First-principles data

compound, case, functional, remark, result
otherwise H-passivated (110) surface of Si, "gain peak (mostly the antisymmetric stretch of H bonded to Ge and Si) in the infrared difference spectrum (after less before, reacting groups only, field normal to the surface, 20 cm-1 line width) of the step GeH3* → GeH* + H2(g) (at two bonded surface atoms (Si-GeH3 and Si-H)), A_cell = 1.3 nm²", r2SCAN+rVV10, the product may have lower forms, vibrational frequency in the harmonic approximation 1498 cm-1
"hydroxylated monoclinic HfO2(-111), with 2.3 terminal OH and 2.3 bridging OH per nm²", "band of the rock of CH3 bonded to N (the 3rd highest in wavenumber of 3 such; 2 modes per cell) at the reacting site after the step O-H* + SiMe2(NMe2)2 → O-SiMe2(NMe2)* + HNMe2, 1.3 nm² cell", rev-vdW-DF2, such values missed their lab check in r2SCAN+rVV10; the product may have lower forms, intensity-weighted band centre (harmonic) 1085 cm-1
4H-SiC, "Al at the Si position next to the C self-interstitial, 4H polytype, charge +1, Cs symmetry, local vibrational mode: the only one, mainly a stretch of C-C", RPBE at r2SCAN's lattice, -, vibrational frequency in the harmonic approximation 1785 cm-1
α-cristobalite SiO₂(101) slab bearing 4.9 NH₂ per square nanometer of surface, "band of the rock of NH2 bonded to Si (mixed with the motion of the slab's own bonds; Si-N stretch of NH2 bonded to Si; 9 modes per cell), A_cell = 1.6 nm²", rev-vdW-DF2, such values missed their lab check in r2SCAN+rVV10; one of several forms of this termination, intensity-weighted band centre (harmonic) 900 cm-1
β-Si₃N₄, "C at the Si position next to a H interstitial, charge +1, C1 symmetry, local vibrational mode: the 2nd highest of 5, mainly a stretch of N-C", RPBE at r2SCAN's lattice, -, vibrational frequency in the harmonic approximation 1289 cm-1
"H₂S/zb-ZnS(110) (one molecule per top-layer Zn, 1/3 dissociated into SH and H)", "band of the bend of SH bonded to Zn (mixed with the bend of SH bonded to three Zn; one mode per cell), A_cell = 1.2 nm²", rev-vdW-DF2, -, vibrational frequency in the harmonic approximation 556 cm-1
a-Al₂O₃ surface at a coverage of 7.2 OH/nm², "band of the O-H stretch of hydrogen-bonded OH bonded to two Al (one mode per cell), A_cell = 1.1 nm²", rev-vdW-DF2, "such values missed their lab check in r2SCAN+rVV10; one small patch, and a learned potential made the glass", vibrational frequency in the harmonic approximation 3228 cm-1
monoclinic Ga₂O₃, "Be at the Ga position next to C at the O position, charge +3, at a 6-fold site of Ga and a 4-fold site of O, C1 but nearly Cs symmetry, local vibrational mode: the highest of 3, an asymmetric O-C-O stretch", PBEsol at r2SCAN's lattice, "its lab check passed, but had no case like this", vibrational frequency in the harmonic approximation 1371 cm-1
clean Si0.5Ge0.5(001)-2×1, "band of the symmetric Si-H stretch of SiH3 bonded to Si (one mode per cell) at the reacting site after the step SiH4(g) → SiH3* + H* (at the two atoms of one dimer (bare Si and bare Si)), A_cell = 2.5 nm²", rev-vdW-DF2, the product may have lower forms, vibrational frequency in the harmonic approximation 2117 cm-1
monoclinic ZrO₂, "Si at the Zr position next to the O self-interstitial, charge 0, at a 3-fold site of O, C1 symmetry, local vibrational mode: the 2nd highest of 2, mainly a stretch of O-Si", HSE06 at r2SCAN's lattice, "its lab check passed, but had no case like this; the structure may be metastable in r2SCAN", vibrational frequency in the harmonic approximation 908 cm-1